Calculations on Tl$_{2}$ZnGeO$_{4}$ (space group I$\bar{4}$, No. 82) with r²SCAN yield a hole mass in the heaviest direction of 2.03 mₑ, a holes' distance to the next band at their edge of 0.26 eV, an electrons' least distance to the next band, among the states near their edge of 0.95 eV and a holes' least distance to the next band, among the states near their edge of 0.22 eV. With r2SCAN, from the Fermi surface, we obtain for double hexagonal close-packed FeH a mean plasma frequency of 5.27 eV. Calculations on LiMgPO$_{4}$ (space group Pnma, No. 62) with r²SCAN yield a magnetic moment of 0.00 μB per atom. Calculations on PdIn$_{2}$ (space group Fm$\bar{3}$m, No. 225) with r²SCAN yield a volume of 21.8 Å³ per atom. With HSE, we obtain for TlPd3O4 (space group Fm-3m) a calculated band gap of 2.64 eV. With r2SCAN+D4, we obtain for SbNF$_{8}$ (space group Cm, No. 8) a formation energy of -1.65 eV per atom. Calculations on LaBi$_{3}$S$_{6}$ (space group P2$_{1}$/c, No. 14) with a learned potential, on a structure that the potential relaxed and DFT didn't yield a volume by a learned potential, on a structure that it relaxed and DFT didn't of 24.70 Å³ per atom, a formation energy by a learned potential, on a structure that it relaxed and DFT didn't of -0.853 eV per atom and an energy above rivals by a learned potential, on a structure that it relaxed and DFT didn't of 11 meV per atom. With r2SCAN, of the electrons alone, at long wavelengths, we obtain for HgInTeCl$_{3}$ (space group P2$_{1}$/m, No. 11) a birefringence of 0.404 and a refractive index of 2.156. With r2SCAN+rVV10, we obtain for Ti2In5 (space group P4/mbm) a volume of 21.3 Å³ per atom. With r2SCAN+rVV10, we obtain for YP$_{8}$I$_{3}$ (space group P$\bar{1}$, No. 2) a holes' distance to the next band at their edge of 0.74 eV, an electrons' least distance to the next band, among the states near their edge of 0.49 eV, a holes' least distance to the next band, among the states near their edge of 0.62 eV, a distance from the electrons' edge to the other spin's of 0.00 eV, a distance from the holes' edge to the other spin's of 0.00 eV and a mean mass of the heavier carrier of 0.23 mₑ. With r2SCAN+rVV10, we obtain for LiBF4 (space group I41/amd) a formation energy of -3.17 eV per atom. When LiBF4 (orthorhombic) is measured, the formation enthalpy is -1876 kJ/mol (298.15 K). With r2SCAN with the coupling to phonons, we obtain for Hf$_{3}$Si$_{2}$ (space group P4/mbm, No. 127) a Sommerfeld coefficient γ in r2SCAN of 10.79 mJ/(mol K²). Calculations on PtSc2N2 (space group I4/mmm) with phonons alone in PBEsol, at 300 K yield a mean free path of electrons at 300 K of 34.5 nm. Calculations on RbAg$_{5}$Se$_{3}$ (space group P4/nbm, No. 125) (element: Rb) with r2SCAN+rVV10 yield a lowest frequency by r2SCAN with dispersion forces among the optical phonons at the zone's centre and the waves that double the cell of -10 cm⁻¹. With r²SCAN, we obtain for KScTe$_{2}$ (space group R$\bar{3}$m, No. 166) a volume of 32.6 Å³ per atom. With r²SCAN, we obtain for ScTiTaO6 (space group Cmmm) a density of 6.01 g/cm³ and a cohesive energy of 7.14 eV/atom. Calculations on TiSnO$_{4}$ (space group Cmm2, No. 35) (temperature: 300) with r²SCAN yield a share of the heat-carrying phonons' scattering that is by four-phonon collisions at 300 K by the Boltzmann equation in r2SCAN of 10 % and a free path beyond which half of the heat is carried at 300 K by the Boltzmann equation in r2SCAN of 34.9 nm. Calculations on InSn$_{2}$Br$_{5}$ (space group I4/mcm, No. 140) with r2SCAN+rVV10 with independent particles and HSE06's gap, at long wavelengths yield a long-wave birefringence by independent particles of 0.084 and a long-wave refractive index by independent particles of 2.45. Calculations on TlBiS$_{2}$ (space group R$\bar{3}$m, No. 166) with r²SCAN yield an electron effective mass of 0.21 electron masses. Calculations on BaBC$_{3}$N$_{3}$ (space group R$\bar{3}$c, No. 167) (gap: HSE06, wavelength: 589, thickness: 500) with an independent-particle absorption spectrum (r2SCAN, shifted to HSE06's gap) yield a Abbe number of 7.6. With HSE, we obtain for LuAgS2 (space group I41/amd) a calculated least direct gap of 3.39 eV, a density of 6.70 g/cm³ and an energy above competing phases of 31 meV/atom. With r²SCAN, we obtain for NaHgP (space group P6$_{3}$mc, No. 186) a magnetic moment of 0.00 μB per atom. With r2SCAN+U, we obtain for Pb$_{2}$FeVO$_{6}$ (space group I4mm, No. 107) a largest atomic moment of 3.70 μB, a magnetisation of 0.00 T and a lead of parallel spins over the best other order of -13 meV per magnetic atom. Calculations on NaZnAsO4 (space group I-4) with PBEsol, for one domain at 0 K yield a size of the longitudinal piezoelectric coefficient d along c of 0.0 pC/N.